[rev-vdW-DF2] HCN adsorbed on Ru(10-11): nearest-neighbour C_ads–Ru_surf distance = 2.13 Å, nearest-neighbour N_ads–Ru_surf distance = 1.97 Å, C–H bond length in the adsorbate = 1.10 Å, C–N bond length in the adsorbate = 1.37 Å